A substitutional zinc impurity neighboring carbon at an interstitial site in Si (total magnetization (μB): 0 for q = 0, 1 for q = -1, metastable minimum for q = -1) was studied in HSE06 (remark: it has rearranged away from the named sites; the same atoms are lower as another defect; one charge would lose its carrier to a band; such barriers missed their lab check, and real ones can be far lower), where its classical electron capture barrier at charge 0 from the configuration coordinate diagram equals 0.06 eV. Zinc on the silicon site in 4H-SiC in P6_3mc (Si_h site, net magnetic moment 3 μB when the charge is +1 and 2 μB when it is 0) was studied in r2SCAN (remark: the spin is unsure; one charge would lose its carrier to a band; the carrier changes its orbital on the way; such barriers missed their lab check, and real ones can be far lower), where its classical hole trapping barrier from configuration-coordinate potential energy curves, defect charge 0 before capture equals 0.06 eV and its Marcus-theory energy barrier to hole capture, initial charge 0 equals 0.06 eV. Within r2SCAN, N on O's site next to a vacancy of O in monoclinic HfO2 in P21/c (on the O site with 3 Hf neighbours at a mean 2.08 Å and the O site with 3 Hf neighbours at a mean 2.08 Å, net spin 0 μB at charge +3 and 1 μB at charge +2, in a metastable form at charge +3) (remark: one charge is never the lowest (negative U); the carrier changes its orbital on the way; one vibration describes it poorly; the host also self-traps holes; such barriers missed their lab check, and real ones can be far lower) is found to have a classical hole trapping barrier from configuration-coordinate potential energy curves, defect charge +2 before capture of 0.60 eV. Calcium on the gallium site neighboring phosphorus on the nitrogen site in GaN (total magnetization (μB): 0 for q = +3, 1 for q = +2, metastable minimum for q = +3) was studied in r2SCAN (remark: it has rearranged away from the named sites; one charge is never the lowest (negative U); the same atoms are lower as another defect; one charge would lose its carrier to a band; such barriers missed their lab check, and real ones can be far lower), where its classical hole trapping barrier from configuration-coordinate potential energy curves, defect charge +2 before capture equals 0.30 eV and its Marcus-theory energy barrier to hole capture, initial charge +2 equals 0.29 eV. Gold on the gallium site in β-Ga2O3 (Ga site type: 6 × O at mean 2.00 Å, spin polarization 0 μB at q = +2 and 1 μB at q = +1) was studied in HISS (remark: from an extrapolated curve; such barriers missed their lab check, and real ones can be far lower), where its classical electron capture barrier at charge +2 from the configuration coordinate diagram equals 1.22 eV. Cadmium on the zirconium site in monoclinic ZrO2 (net spin moment: 1 μB for charge -1, 0 μB for charge -2) was studied in r2SCAN (remark: one charge is never the lowest (negative U); the host also self-traps holes; from an extrapolated curve; such barriers missed their lab check, and real ones can be far lower), where its classical hole trapping barrier from configuration-coordinate potential energy curves, defect charge -2 before capture equals 0.02 eV and its Marcus-theory energy barrier to hole capture, initial charge -2 equals 0.04 eV. Within HSE06, cobalt on the titanium site in rutile TiO2 (net spin moment: 3 μB for charge +2, 2 μB for charge +1) (remark: the same atoms are lower as another defect; one charge is never the lowest (negative U); the carrier changes its orbital on the way; depends on the cell's size; from an extrapolated curve; such barriers missed their lab check, and real ones can be far lower) is found to have a classical electron capture barrier at charge +2 from the configuration coordinate diagram of 0.95 eV and a Marcus activation energy for electron capture by the defect in charge state +2 of 0.78 eV. Within r2SCAN, gallium on the hafnium site neighboring a vacant oxygen site in ordered Hf0.5Zr0.5O2 in Pc (2Hf+1Zr-coordinated O site (mean 2.11 Å), net spin polarization 1 μB in the 0 charge state and 0 μB in the -1 charge state) (remark: one charge is never the lowest (negative U); one vibration describes it poorly; the host also self-traps holes; such barriers missed their lab check, and real ones can be far lower) is found to have a classical hole trapping barrier from configuration-coordinate potential energy curves, defect charge -1 before capture of 0.28 eV and a Marcus-theory energy barrier to hole capture, initial charge -1 of 0.17 eV.